HgZn3Te4 in Pmn21, #31, S_Te (site 1 of 3), 1 of 16 replaced | LDA (remark: doubtful: it includes the strain energy of another functional's geometry) | substitution energy E_sub: -0.5 eV
Sc4CoNi3 in P4/mmm, #123, Fe_Ni (site 2 of 2), 1 of 12 replaced | GGA-PBEsol | substitution energy E_sub: 0.7 eV
La2Pd3CuAl4 in P-4m2, #115, Li_Pd (4-fold site), 1 of 12 replaced | AM05 (remark: doubtful: it includes the strain energy of another functional's geometry) | substitution energy E_sub: 1.8 eV
Ag2GeSTe2 in Cm, #8, Zn_Ag, 1 of 12 replaced | MACE-MPA-0 (machine-learned potential) | substitution energy E_sub: -0.7 eV
Zr2TaSiC4 in P3m1, #156, Ga_Si, 1 of 4 replaced | GGA-PBEsol | substitution energy E_sub: 0.3 eV
α-bismuth, K_Bi, 1 of 32 replaced | optB88-vdW (remark: doubtful: it includes the strain energy of another functional's geometry) | substitution energy E_sub: 0.1 eV
Sc3GeN2 in P63/mmc, #194, As_N, 1 of 12 replaced | r2SCAN+D3(BJ)-ATM (remark: doubtful: it includes the strain energy of another functional's geometry) | substitution energy E_sub: 3.4 eV
LN-type zinc metatitanate, Ta_Ti, 1 of 14 replaced | GGA-PBEsol | substitution energy E_sub: 1.4 eV